First-principles data

Task: estimate the PBEsol result for an isolated Fe adatom at the A-type step (square microfacet) of Hf(0001) (remark: the same calculation in r2SCAN+rVV10 missed its lab check on barriers; functionals disagree on its spin).
Answer: energy barrier for an adatom at the upper step edge to hop down to the lower terrace 0.397 eV, step-edge (Ehrlich–Schwoebel) barrier for interlayer hopping, descent saddle minus terrace saddle -0.153 eV, Ea for step descent by exchange (initial state at the upper step edge) 0.397 eV and ESB for descent by exchange (descent transition state relative to terrace transition state) -0.153 eV

Q: What does r2SCAN+rVV10 give for a single Zn adatom at a densely packed step edge of Ag(100) (remark: this method missed its lab check on barriers; a lower route may have been missed)?
A: The energy barrier for an adatom at the upper step edge to hop down to the lower terrace is 0.465 eV.